| Crystal | Symmetry | Method | Mean atomic volume [A^3/atom] |
|---|---|---|---|
| InAl<sub>2</sub>N<sub>3</sub> | Cm | GGA-PBEsol | 12.0 |